Simulation summary

Ga2S3 [Imm2] by SCAN → theoretical band gap 1.9 eV; vs measured: Ga2S3 (α, monoclinic, Cc): optical gap = 3.44 eV
PtSeTe [Cm], antimony on the tellurium site (site 1 of 3), 1 in 9 by PET-OMat-S (machine-learned potential) → substitution energy 0.1 eV
CsRbI2, (11-20) film, about 11 Å thick ({110} on the underlying cubic axes), with Na for the outermost Rb by GGA-PBE → mean distance to the nearest neighbour 3.401 Å, height between the outermost atoms 8.116 Å, distance from a replaced site to the nearest atom of the rest of the film 3.193 Å
Cu3Au-type Pt3Zn, (111) surface plane, 11.2 Å film by r2SCAN+rVV10 → theoretical band gap 0.0 eV